1. tetragonal MnPd9Ga2 (P4/mmm, #123): r2SCAN Mn 3d electron count per atom (filled states) 5.4, centre of gravity of the occupied Mn 3d states with respect to the Fermi energy -2.92 eV, Pd 4d electron count per atom (filled states) 9.3, centre of gravity of the occupied Pd 4d states with respect to the Fermi energy -2.73 eV, Ga 4s electron count per atom (filled states) 1.2, centre of gravity of the occupied Ga 4s states with respect to the Fermi energy -6.48 eV
2. BaCaCrF7 (P2/c): r²SCAN+U Ba 5p electron count per atom (filled states) 6.0, occupied Ba 5p band center relative to the valence band maximum -10.31 eV, Cr 3d electron count per atom (filled states) 3.9, occupied Cr 3d band center relative to the valence band maximum -2.03 eV, F 2p electron count per atom (filled states) 5.7, occupied F 2p band center relative to the valence band maximum -3.43 eV
3. orthorhombic NiAu6Zn5 (Immm, #71): r2SCAN Ni 3d electron count per atom (filled states) 9.0, centre of gravity of the occupied Ni 3d states with respect to the Fermi energy -1.07 eV, Au 5d electron count per atom (filled states) 9.8, centre of gravity of the occupied Au 5d states with respect to the Fermi energy -5.08 eV, Zn 3d electron count per atom (filled states) 10, centre of gravity of the occupied Zn 3d states with respect to the Fermi energy -7.90 eV
4. rhombohedral CaMgTi2O6 (R3, #146): r2SCAN Ti 3d electron count per atom (filled states) 2.0, occupied Ti 3d band center relative to the valence band maximum -2.63 eV, O 2p electron count per atom (filled states) 5.1, occupied O 2p band center relative to the valence band maximum -1.81 eV
5. Zr2RuIr3Si4 (P-4m2): r2SCAN Si 3p electron count per atom (filled states) 2.8, centre of gravity of the occupied Si 3p states with respect to the Fermi energy -4.45 eV
6. tetragonal ZrRu4Sn3 (I4/mmm, #139): r2SCAN Zr 4d electron count per atom (filled states) 2.9, centre of gravity of the occupied Zr 4d states with respect to the Fermi energy -3.48 eV, Ru 4d electron count per atom (filled states) 7.6, centre of gravity of the occupied Ru 4d states with respect to the Fermi energy -2.91 eV, Sn 5s electron count per atom (filled states) 1.2, centre of gravity of the occupied Sn 5s states with respect to the Fermi energy -9.23 eV
7. tetragonal Ni5SbTe2 (I4/mmm, #139): r²SCAN+rVV10 Ni 3d electron count per atom (filled states) 8.9, centre of gravity of the occupied Ni 3d states with respect to the Fermi energy -2.12 eV, Sb 5s electron count per atom (filled states) 1.6, centre of gravity of the occupied Sb 5s states with respect to the Fermi energy -11.26 eV, Sb 5p electron count per atom (filled states) 3.6, centre of gravity of the occupied Sb 5p states with respect to the Fermi energy -5.48 eV
8. C2H5BrN6PbS (P21/c): r²SCAN+rVV10 Pb 6s electron count per atom (filled states) 1.9, occupied Pb 6s band center relative to the valence band maximum -6.27 eV, Pb 6p electron count per atom (filled states) 1.2, occupied Pb 6p band center relative to the valence band maximum -3.19 eV, C 2p electron count per atom (filled states) 2.0, occupied C 2p band center relative to the valence band maximum -6.40 eV
9. orthorhombic SrCu3Si (Imma, #74): r2SCAN Cu 3d electron count per atom (filled states) 9.8, centre of gravity of the occupied Cu 3d states with respect to the Fermi energy -3.43 eV, Si 3p electron count per atom (filled states) 3.8, centre of gravity of the occupied Si 3p states with respect to the Fermi energy -3.35 eV
10. monoclinic Li4TaVO6 (C2, #5): r²SCAN+U Ta 5d electron count per atom (filled states) 2.4, occupied Ta 5d band center relative to the valence band maximum -5.61 eV, V 3d electron count per atom (filled states) 3.2, occupied V 3d band center relative to the valence band maximum -2.35 eV, O 2p electron count per atom (filled states) 5.1, occupied O 2p band center relative to the valence band maximum -4.06 eV
11. Y3ONSe2 (C2/m): r2SCAN Se 4p electron count per atom (filled states) 4.8, occupied Se 4p band center relative to the valence band maximum -1.84 eV
12. tetragonal Ta4NbRh5 (P4/mmm, #123): r2SCAN Ta 5d electron count per atom (filled states) 3.9, centre of gravity of the occupied Ta 5d states with respect to the Fermi energy -2.68 eV, Nb 4d electron count per atom (filled states) 4.2, centre of gravity of the occupied Nb 4d states with respect to the Fermi energy -2.42 eV, Rh 4d electron count per atom (filled states) 8.2, centre of gravity of the occupied Rh 4d states with respect to the Fermi energy -3.13 eV
13. orthorhombic Cr6Rh5Ir (Immm, #71): r2SCAN Cr 3d electron count per atom (filled states) 4.9, centre of gravity of the occupied Cr 3d states with respect to the Fermi energy -1.98 eV, Rh 4d electron count per atom (filled states) 8.3, centre of gravity of the occupied Rh 4d states with respect to the Fermi energy -2.85 eV, Ir 5d electron count per atom (filled states) 8.0, centre of gravity of the occupied Ir 5d states with respect to the Fermi energy -3.20 eV
14. rhombohedral K2TlAlF6 (R-3, #148): r2SCAN K 3p electron count per atom (filled states) 6.0, occupied K 3p band center relative to the valence band maximum -10.84 eV, Tl 6s electron count per atom (filled states) 1.8, occupied Tl 6s band center relative to the valence band maximum -1.68 eV, Tl 6p electron count per atom (filled states) 0.4, occupied Tl 6p band center relative to the valence band maximum -3.00 eV
15. Sc2Zn16In (R3m): r2SCAN Sc 3d electron count per atom (filled states) 2.4, centre of gravity of the occupied Sc 3d states with respect to the Fermi energy -1.70 eV, Zn 3d electron count per atom (filled states) 10, centre of gravity of the occupied Zn 3d states with respect to the Fermi energy -7.99 eV, In 5s electron count per atom (filled states) 1.6, centre of gravity of the occupied In 5s states with respect to the Fermi energy -6.44 eV
16. orthorhombic C4H4AgF4N2NbO (Cmce, #64): r²SCAN+rVV10 Ag 4d electron count per atom (filled states) 9.8, occupied Ag 4d band center relative to the valence band maximum -2.02 eV, Nb 4d electron count per atom (filled states) 2.3, occupied Nb 4d band center relative to the valence band maximum -5.91 eV, C 2p electron count per atom (filled states) 2.4, occupied C 2p band center relative to the valence band maximum -5.88 eV
17. La2RuSe (P4mm): r²SCAN+rVV10 Se 4p electron count per atom (filled states) 4.6, centre of gravity of the occupied Se 4p states with respect to the Fermi energy -3.72 eV
18. monoclinic Rb3Pm2SmO6 (C2/m, #12): r2SCAN O 2p electron count per atom (filled states) 5.0, occupied O 2p band center relative to the valence band maximum -0.91 eV
19. tetragonal Ba2Ag4Zn3Ga (P-4m2, #115): r2SCAN Ba 5p electron count per atom (filled states) 6.0, centre of gravity of the occupied Ba 5p states with respect to the Fermi energy -13.83 eV, Ag 4d electron count per atom (filled states) 9.9, centre of gravity of the occupied Ag 4d states with respect to the Fermi energy -5.09 eV, Zn 3d electron count per atom (filled states) 10, centre of gravity of the occupied Zn 3d states with respect to the Fermi energy -7.49 eV
20. YPd6Ge (P4/mmm): r2SCAN Y 4d electron count per atom (filled states) 2.0, centre of gravity of the occupied Y 4d states with respect to the Fermi energy -2.80 eV, Pd 4d electron count per atom (filled states) 9.3, centre of gravity of the occupied Pd 4d states with respect to the Fermi energy -2.78 eV, Ge 4s electron count per atom (filled states) 1.5, centre of gravity of the occupied Ge 4s states with respect to the Fermi energy -8.64 eV
21. monoclinic C6H6Cl2N2OPd (P2_1/c, #14): r²SCAN+rVV10 Pd 4d electron count per atom (filled states) 8.7, occupied Pd 4d band center relative to the valence band maximum -1.90 eV, C 2p electron count per atom (filled states) 2.7, occupied C 2p band center relative to the valence band maximum -5.23 eV, O 2p electron count per atom (filled states) 4.3, occupied O 2p band center relative to the valence band maximum -5.39 eV
22. La2IrPdC (P4/mmm): r2SCAN La 5d electron count per atom (filled states) 2.0, centre of gravity of the occupied La 5d states with respect to the Fermi energy -2.50 eV, La 4f electron count per atom (filled states) 0.2, centre of gravity of the occupied La 4f states with respect to the Fermi energy -2.09 eV, Ir 5d electron count per atom (filled states) 7.6, centre of gravity of the occupied Ir 5d states with respect to the Fermi energy -3.04 eV
23. hexagonal Zn2In3 (P6_3/mmc, #194): r2SCAN Zn 3d electron count per atom (filled states) 9.9, centre of gravity of the occupied Zn 3d states with respect to the Fermi energy -7.80 eV, In 5s electron count per atom (filled states) 1.4, centre of gravity of the occupied In 5s states with respect to the Fermi energy -5.20 eV, In 5p electron count per atom (filled states) 2.2, centre of gravity of the occupied In 5p states with respect to the Fermi energy -3.33 eV
24. orthorhombic Ra4Te3Se (Cmmm, #65): r²SCAN+rVV10 Te 5s electron count per atom (filled states) 1.9, occupied Te 5s band center relative to the valence band maximum -9.16 eV, Te 5p electron count per atom (filled states) 5.4, occupied Te 5p band center relative to the valence band maximum -0.79 eV, Se 4p electron count per atom (filled states) 5.5, occupied Se 4p band center relative to the valence band maximum -0.97 eV
25. rhombohedral La6RhIrPt2 (R3, #146): r2SCAN Ir 5d electron count per atom (filled states) 8.0, centre of gravity of the occupied Ir 5d states with respect to the Fermi energy -2.77 eV, Pt 5d electron count per atom (filled states) 8.9, centre of gravity of the occupied Pt 5d states with respect to the Fermi energy -3.81 eV
26. triclinic C22H22N6O4 (P-1, #2): r²SCAN+rVV10 N 2p electron count per atom (filled states) 3.5, occupied N 2p band center relative to the valence band maximum -4.82 eV
27. triclinic C22H30N2O12 (P-1, #2): r²SCAN+rVV10 N 2p electron count per atom (filled states) 3.0, occupied N 2p band center relative to the valence band maximum -6.70 eV
28. triclinic ReTcS4 (P-1, #2): r²SCAN+rVV10 Re 5d electron count per atom (filled states) 5.4, occupied Re 5d band center relative to the valence band maximum -3.42 eV, Tc 4d electron count per atom (filled states) 5.7, occupied Tc 4d band center relative to the valence band maximum -2.96 eV, S 3p electron count per atom (filled states) 4.3, occupied S 3p band center relative to the valence band maximum -3.56 eV
29. orthorhombic ErFeB4 (Pbam, #55): r2SCAN Er 5d electron count per atom (filled states) 2.1, centre of gravity of the occupied Er 5d states with respect to the Fermi energy -4.44 eV, Fe 3d electron count per atom (filled states) 6.7, centre of gravity of the occupied Fe 3d states with respect to the Fermi energy -2.55 eV, B 2p electron count per atom (filled states) 2.5, centre of gravity of the occupied B 2p states with respect to the Fermi energy -4.69 eV
30. AuU(PO4)2 (C2/m): r²SCAN+U Au 5d electron count per atom (filled states) 9.5, occupied Au 5d band center relative to the valence band maximum -0.91 eV, U 6d electron count per atom (filled states) 1.6, occupied U 6d band center relative to the valence band maximum -5.47 eV, U 5f electron count per atom (filled states) 2.4, occupied U 5f band center relative to the valence band maximum -2.64 eV
31. orthorhombic SrCuPu2N4 (Cmcm, #63): r2SCAN Cu 3d electron count per atom (filled states) 9.4, centre of gravity of the occupied Cu 3d states with respect to the Fermi energy -3.12 eV, Pu 6d electron count per atom (filled states) 1.8, centre of gravity of the occupied Pu 6d states with respect to the Fermi energy -3.36 eV, Pu 5f electron count per atom (filled states) 4.9, centre of gravity of the occupied Pu 5f states with respect to the Fermi energy -1.51 eV
32. Pd2Au3Al2 (C2/m): r2SCAN Pd 4d electron count per atom (filled states) 9.4, centre of gravity of the occupied Pd 4d states with respect to the Fermi energy -3.28 eV, Au 5d electron count per atom (filled states) 9.7, centre of gravity of the occupied Au 5d states with respect to the Fermi energy -5.08 eV, Al 3p electron count per atom (filled states) 2.3, centre of gravity of the occupied Al 3p states with respect to the Fermi energy -4.37 eV